First-principles data

B4PtV3 (space group Pmmm) (+3% (001) biaxial strain) was studied in r²SCAN, where its unit-cell edge length a equals 3.065 Å, its unit-cell parameter b equals 3.202 Å, its lattice constant c equals 7.956 Å, its mass density equals 8.319 g/cm³, its average nearest-neighbour interatomic distance equals 1.999 Å and its shortest Pt nearest-neighbour distance equals 2.222 Å.
Cd4ZnSe5 (space group I-4) was studied in GGA-PBEsol, where its hole effective mass (harmonic mean over directions) equals 0.148 m_0.